DFT results

According to r2SCAN+rVV10, monoclinic P21/c Hf0.5Zr0.5O2 doped with 6.25% Ti on the cation sites (epitaxially strained to the (111) plane of the polar phase at +3% biaxial strain, in its own lowest-energy orientation, single Hf15Zr15Ti2O64 SQS) has a mean Bader charge on Ti atoms of 2.35 e, a mean Bader charge on Hf atoms of 2.72 e, a mean Bader charge on Zr atoms of 2.68 e and a mean Bader charge on O atoms of -1.34 e.

According to r2SCAN+rVV10, HfO2, tetragonal, S.G. P42/nmc, 6.25% of cation sites occupied by Ti (epitaxially strained to the (001) plane of the polar phase at -2% biaxial strain, in its own lowest-energy orientation, single Hf30Ti2O64 SQS) (remark: the tetragonal cell is distorted, and is tetragonal only on average) has a mean Bader charge on Ti atoms of 2.34 e, a mean Bader charge on Hf atoms of 2.73 e and a mean Bader charge on O atoms of -1.35 e.

According to r2SCAN+rVV10, ZrO2 (Pca2₁) doped with Ti at 6.25% of the cation sublattice ((001) film, +1% biaxial strain, one Zr30Ti2O64 SQS) has a mean Bader charge on Ti atoms of 2.35 e, a mean Bader charge on Zr atoms of 2.69 e and a mean Bader charge on O atoms of -1.34 e.